DFT results

| Compound | Case | Functional | Remark | E(+3/+2) − E_V, with E_V of In0.5Ga0.5As [eV] |
|---|---|---|---|---|
| an As vacancy near the interface of Al2O3 on cation-terminated In0.5Ga0.5As(001) | 4.9 Å into the In0.5Ga0.5As from interface 1, the upper cation-terminated (001) face of In0.5Ga0.5As against Al2O3, at a site bonded to 2 Ga + 2 In | TASK | one site in one model; one charge is only metastable; not converged with the cell's size; the same calculation in HSE06 missed its lab check | -0.37 |